{"formula": "Bi3SbSeTe5", "sg": "Pm", "case": "sheet, 1 layer", "xc": "HSE06@PBE", "theoretical band gap [eV]": 1.38}
{"formula": "TiHf2NbC4", "sg": "C2/m, no. 12", "case": "(0 1 0) surface plane, d_slab = 4.8 Å", "xc": "r²SCAN", "theoretical band gap [eV]": 0.00}